Simulation summary

Task: estimate the LAK result for a 2D sheet of molybdenum diselenide.
Answer: electron affinity (EA) 4.1 eV

Task: estimate the PBE result for LaYNi2O6 in P4/mmm.
Answer: calculated density 6.740 g/cm3, ⟨dNN⟩ 2.041 Å, lattice parameter a 3.788 Å, lattice constant c 7.573 Å and mean distance between the nickel site and the 6 closest atoms 1.895 Å

Task: estimate the PBE result for SrZnTe2 in P3m1 (at 0.5 GPa).
Answer: hole effective mass (harmonic mean over directions) 0.625 m_e

Q: What does SevenNet-0 (machine-learned potential) give for Pt4GeSi3 in Pm?
A: The lowest zone-centre optic mode frequency (negative when imaginary) is -28.40 1/cm.